Calculated properties

Compound, Symmetry, Functional, Remark, Result, expt.
GaScN2, No. 156, PBEsol, -, "min. optical phonon freq. at Γ (imag. as negative) 145.9 cm-1; orientationally averaged electronic relative permittivity ε_r,∞ 6.605", -
simple cubic Ge, Pm-3m, PBEsol, -, B_0 81 GPa, Ge (Fd-3m): bulk modulus 77.2 GPa
Bi3Mn4As, No. 187, MACE-MPA-0 (machine-learned potential), -, min. optical phonon freq. at Γ (imag. as negative) 53.49 cm-1, -
GaBNP, Pmn21, PBEsol, -, formation energy per atom -0.48 eV/atom, -
Al4HfTaC5, R3m, MACE-MPA-0 (machine-learned potential), without LO-TO splitting, highest-frequency Γ mode without LO–TO splitting 712 cm-1, -
Co3Zr2Li5O10, No. 1, PBE+U, -, maximum spin magnetic moment on a single atom 3.070 μ_B, -
B2 NiAl, Pm-3m, PBE, -, density of states within about 0.2 eV of the Fermi energy 0.411 states/eV per atom; average electron speed at the Fermi level 7.378 10⁵ m/s, -
LaIr5, P6/mmm, r2SCAN+SOC, -, formation energy per atom -0.33 eV/atom, -